crystal; space group; system; functional; remark; result; measured
orthorhombic HfZr3CN3; Amm2, #38; neutral nitrogen self-interstitial, 32 atoms per supercell; r²SCAN; -; electronic density of states near the Fermi level (within about 0.4 eV) 0.251 states/eV per atom; -
(101)-oriented tetragonal TlInSe2 surface; I4/mcm, #140; 7.6 Å thick film; r²SCAN+rVV10; doubtful: it includes the strain energy of another functional's geometry; E_surf 0.63 J m-2; -
montroydite (HgO); -; nitrogen on the oxygen site, site fraction 1/16; r²SCAN+D4; doubtful: it includes the strain energy of another functional's geometry; energy of substitution 3.55 eV; -
orthorhombic Sc4Y2AlGaN8; Fmmm, #69; -; SCAN; -; calculated band gap 0.83 eV; -
W2MoGeSi5; Cm; (010) surface, 6.8 Å film; GGA-PBEsol; -; electronic density of states near the Fermi level (within about 0.2 eV) 0.729 states/eV per atom; -
InGaSSe; -; cadmium on the indium site in a sheet, site fraction 1/9; GGA-PBE; doubtful; electron work function 6.04 eV; -
In5AlP6; P1; neutral Al-on-In antisite (site 3 of 5), 24-atom cell; PBE+D3(BJ); -; "calculated widest band gap in the vicinity of the Fermi level 1.086 eV; calculated energy gap between occupied and unoccupied states 1.086 eV"; -
(0001)-oriented A-type Y2O3 surface; P-3m1, #164; 11.6 Å thick film; MS2; -; calculated band gap 4.40 eV; bulk Y2O3 (Ia-3): band gap 5.6 eV (approximate)
orthorhombic W3MoSi8; Cmmm, #65; -; PET-OMAD-S (machine-learned potential); -; "shear modulus (VRH average) 166.2 GPa; Young's modulus (Voigt–Reuss–Hill average) 395.4 GPa"; -
(001)-oriented epsilon-FeSi-type NiSi surface; -; 6.7 Å thick film; GGA-PBE; -; calculated band gap 0.00 eV; bulk NiSi (Pnma): band gap 0 eV (metallic, no gap)
(010)-oriented orthorhombic YIn2N3 surface; Immm, #71; 9.6 Å thick film; rev-vdW-DF2; -; ionization potential 4.33 eV; -
monoclinic Al2B2As3Sb; Cm, #8; -; SevenNet-l3i5 (machine-learned potential); -; bulk modulus B_0 61 GPa; -
monoclinic In2Ge2O7; -; nitrogen on the oxygen site (site 2 of 3), 14.3% N-doped; mBJ; -; "total spin moment per cell 1 Bohr magnetons; highest spin magnetic moment among all atomic sites 0.615 Bohr magnetons"; -
hexagonal CaCuP; P6_3/mmc, #194; magnesium on the copper site, site fraction 1/8; GGA-PBEsol; -; energy of substitution 1.06 eV; -
rhombohedral HgZnSeTe; R3m, #160; -; PET-MAD-S 1.6 (machine-learned potential); -; bulk modulus B_0 47 GPa; -
NaTl; -; (110) slab, ~8 Å thick, outermost Na replaced by La; GGA-PBE; -; electronic density of states near the Fermi level (within about 0.2 eV) 0.687 states/eV per atom; -
(10-10)-oriented rhombohedral TlBiTe2 surface; R-3m, #166; 4.0 Å thick film; RPBE; doubtful: it includes the strain energy of another functional's geometry; E_surf 0.26 J m-2; -
RuFe2Co3; P4/mmm; -; r²SCAN; -; "electronic density of states near the Fermi level (within about 0.4 eV) 0.555 states/eV per atom; spin polarisation in the vicinity of the Fermi level -14.71 %; highest spin magnetic moment among all atomic sites 2.935 Bohr magnetons"; -
(001)-oriented orthorhombic ZrVP surface; Pnma, #62; 11.7 Å thick film; r²SCAN; -; electron work function 3.84 eV; -
tetragonal BaSrHfSnO6; I-4, #82; -; LDA; doubtful; hole eff. mass (directional harmonic avg.) 1.440 m_e; -
(100)-oriented orthorhombic InGaSTe surface; Pmn2_1, #31; 4.1 Å thick film; LDA; -; ionization potential 5.48 eV; -
(11-20)-oriented rhombohedral GeSi3 surface; R3m, #160; 5.8 Å thick hydrogen-passivated film; SevenNet-l3i5 (machine-learned potential); -; surface energy referenced to the bulk and molecular H2 0.211 J m-2; -
monoclinic In2GaPAs2; Cm, #8; -; revTPSS; -; calculated direct band gap 0.331 eV; -
(001)-oriented orthorhombic Hf3C2N surface; Immm, #71; 4.8 Å thick film; GGA-PBEsol; -; "average nearest-neighbor distance ⟨d_NN⟩ 2.237 Å; film thickness t from the outermost nuclear positions 3.182 Å; shortest nearest-neighbor distance 2.205 Å"; -